Calculated properties

formula, symmetry, system, theory, formation energy [eV/atom], measured
Li2O, P63mc, -, DFT (r2SCAN), -1.9, "Li2O (fluorite type, Fm-3m): formation enthalpy -142.4 kcal/mol, or -2.058 eV/atom (298 K)"
tetragonal Na4MoFe2As4, "P-42m, No. 111", -, r2SCAN+rVV10, -0.4, -
Mg4NiS5, P-3m1, -, DFT (r2SCAN), -1.4, -
monoclinic potassium tetrafluoroargentate(II), "P21/c, No. 14", -, r2SCAN+rVV10, -2.3, -
rhombohedral CrCmO3, "R-3c, No. 167", -, r2SCAN+U, -3.0, -
tetragonal SrPd2AlGe, "I4mm, No. 107", -, DFT (r2SCAN), -0.7, -
tetragonal BeV2O2F2, "I41md, No. 109", -, r2SCAN+U, -2.6, -
rhombohedral YMgAl, "R-3m, No. 166", -, DFT (r2SCAN), -0.3, -
monoclinic K4MnPtS4, "C2/c, No. 15", -, DFT (r2SCAN), -1.2, -
orthorhombic CsBaTaO4, "Pnma, No. 62", -, HSEsol, -2.8, -
CoCrF6, I4/m, -, r2SCAN+U, -2.6, -
monoclinic BaBeSi2O6, "Cc, No. 9", -, DFT (r2SCAN), -3.1, -
tetragonal RbLiO, "P4/nmm, No. 129", -, DFT (r2SCAN), -1.5, -
monoclinic Li2ZnO2, "C2, No. 5", -, DFT (r2SCAN), -1.7, -
TbCuSi, P63/mmc, -, DFT (PBEsol), -0.7, -
triclinic rubidium lead tribromide, "P-1, No. 2", -, r2SCAN+rVV10, -1.4, -
orthorhombic RhNbO4, "Imma, No. 74", -, DFT (r2SCAN), -2.1, -
monoclinic RbMnCl4, "Cm, No. 8", -, r2SCAN+U, -1.6, -
rhombohedral Li2AuCl, "R-3m, No. 166", -, DFT (r2SCAN), -1.1, -
trigonal BaAlSiH, "P3m1, No. 156", -, DFT (r2SCAN), -0.5, -
L21 ScCu2Ga, -, -, DFT (r2SCAN), -0.4, -
tetragonal Zr2Ir2In, "P4/mbm, No. 127", -, DFT (r2SCAN), -0.8, -
hexagonal TiTaN2, "P63/mmc, No. 194", nonmagnetic calculation, DFT (r2SCAN), -1.5, -
VPtSi, Pnma, -, DFT (r2SCAN), -0.8, -